Simulation summary

PBEsol gives MnZnGa (space group P4/nmm, #129) a softest optical mode frequency at q = 0 (negative if unstable) of 100.0 cm^-1. PET-OMat-S (machine-learned potential) gives Pd5PtAg2 (space group P2/m, #10) a softest optical mode frequency at q = 0 (negative if unstable) of 59.56 cm^-1.